Within r2SCAN+rVV10, the band of the skeletal bend at C bonded to three C and N (mixed with the skeletal bend at Mo bonded to three N and O; rock of CH3 bonded to C; the 3rd highest in wavenumber of 3 such; 4 modes per cell) at the reacting site after the step O-H* + Mo(NtBu)2(NMe2)2 → O-Mo(NtBu)2(NMe2)* + HNMe2 on α-cristobalite SiO2(101) with 4.9 single silanols per nm² (1.6 nm² cell) (remark: such values missed their lab check in r2SCAN+rVV10; the product may have lower forms; less sure, as it couples to atoms that were held) is found to have a harmonic wavenumber (intensity-weighted mean) of 374 cm-1 and a harmonic wavenumber with D in place of H of 324 cm-1.